rev-vdW-DF2//r²SCAN+rVV10 run on amorphous HfO2 with 6.7 OH per 100 Å² of surface, reaction Hf(NMe2)4 → HfC8H24N4(H)* (in which the surface's O-H bond parts, with what it took from the surface in brackets; Hf(NMe2)4 = tetrakis(dimethylamido)hafnium) at a full inhibitor layer of pinacolborane (bound by HBpin + H* → BC6H12O2* + H2; 3.3 per nm²), 1.19 nm² cell (remark: not checked against measurements; a higher saddle may lie on the way; one patch of a glass that a learned potential made) finished: transition-state energy (relative to the separated reactants) = 2.90 eV, activation barrier (from the adsorbed state) = 3.50 eV
transition-state theory on HSE06-D3(BJ)//r²SCAN+rVV10 run on dried non-crystalline SiO2 featuring exposed, strained Si sites and free OH groups at an areal density of 1.4 nm⁻², reaction [C6H5N]H* + Hf(NMe2)4 → [C6H5N]Hf(NMe2)3* + HNMe2 (Hf(NMe2)4 = tetrakis(dimethylamido)hafnium) at a full inhibitor layer of aniline (bound by aniline → C6H6N* + H*; 1.4 per nm²), 1.45 nm² cell, gas at 10 Pa (remark: not checked against measurements; a higher saddle may lie on the way; an unconfirmed saddle; one patch of a glass that a learned potential made; the slab has a lower form; with estimated vibrations) finished: log10 of the net rate per site in s⁻¹, ignoring competing reactions (150 °C) = -4.6, log10 of the net rate per site in s⁻¹, ignoring competing reactions (250 °C) = -2.9, log10 of the net rate per site in s⁻¹, ignoring competing reactions (350 °C) = -3.2
optB88-vdW//r²SCAN+rVV10 run on clean TiN(100) surface, reaction [C4H7O]* + Mo(PhEt)2 → [C4H7O]Mo(PhEt)* + PhEt (Mo(PhEt)2 = bis(ethylbenzene)molybdenum) at a full inhibitor layer of butanal (bound by butanal → C4H7O* + ½ H2; 5.6 per nm²), less one molecule per cell,, 1.78 nm² cell (remark: not checked against measurements; from a constrained structure, not a true saddle; the true top may be higher) finished: transition-state energy (relative to the separated reactants) = 0.32 eV
r²SCAN+rVV10 run on bare Ru(0001), reaction Ru(EtCp)2 → C14H17Ru* + H* (by C-H scission; Ru(EtCp)2 = bis(ethylcyclopentadienyl)ruthenium) at a full inhibitor layer of acetone (bound by acetone → C3H5O* + ½ H2; 4.4 per nm²), 1.57 nm² cell (remark: not checked against measurements; the inhibitors move aside, over an unknown barrier) finished: reaction energy (from the separated reactants to the adsorbed products) = 0.65 eV